DFT results

- orthorhombic La₄Ni₃Pt (Pmm2, no. 25): r2SCAN N(E_F) with SOC 0.75 per eV per atom, cohesive energy with SOC 4.79 eV atom⁻¹
- rhombohedral Ba₂NiCuIn₆ (R3̄m, no. 166): r2SCAN Ba 5p electron count per atom (filled states) 5.9, centre of gravity of the occupied Ba 5p states with respect to the Fermi energy -14.28 eV, Ni 3d electron count per atom (filled states) 9.0, centre of gravity of the occupied Ni 3d states with respect to the Fermi energy -2.05 eV, Cu 3d electron count per atom (filled states) 9.7, centre of gravity of the occupied Cu 3d states with respect to the Fermi energy -3.35 eV
- cubic Sc₆Al₂CN (Fm3̄m, no. 225): r2SCAN heat of formation -0.96 eV atom⁻¹
- CoIr2Zn (R3m): r2SCAN (remark: metallic, and in good metals electrons carry most of the heat) B/G ratio 2.11, longitudinal sound velocity 5.12 km s⁻¹, transverse sound velocity 2.76 km s⁻¹, mean acoustic wave velocity 3.08 km s⁻¹, Debye characteristic temperature 387 K, minimum lattice thermal conductivity 1.1 W/(m·K)
- W4Cr9 (R-3m): r2SCAN Cr–Cr nearest-neighbor distance 2.32 Å, closest W–Cr contact distance 2.71 Å
- monoclinic VTe₃ (P2₁/c, no. 14): r2SCAN+rVV10 hole eff. mass (6° from c) 5.2 m0, hole mass along the b-axis 7.2 m0, hole mass 6° off the bc-plane normal 15 m0
- monoclinic aluminum monotelluride (C2/m, no. 12): r2SCAN+rVV10 pressure coefficient of the band gap dE_g/dP -152 meV/GPa, calculated volume deformation potential of the band gap a_V 2.79 eV, calculated derivative of the smallest direct gap with respect to ln V 2.23 eV, bulk modulus of elasticity 18.3 GPa
- monoclinic Na₃Cd₂RuO₆ (C2/m, no. 12): r2SCAN hole mass along the b-axis 2.9 m0, m_h* (3° from a) 5.7 m0, hole effective mass at 3° from the normal to the ab plane 18 m0